{"compound": "BaZn3(BO3)2F2", "space_group": "P-3", "system": "neutral F vacancy, F-rich", "method": "DFT-r2SCAN", "defect formation energy without geometry optimisation [eV]": 6.08, "change in net magnetic moment [μ_B]": 1}
{"compound": "BaSc2Si3O10", "space_group": "P2_1/m", "system": "neutral vacant O site (Va(O)), Wyckoff 4f, x = 0.46, y = 0.14, z = 0.17, oxygen-rich growth conditions", "method": "DFT-r2SCAN", "defect formation energy without geometry optimisation [eV]": 6.59, "change in net magnetic moment [μ_B]": 0.0}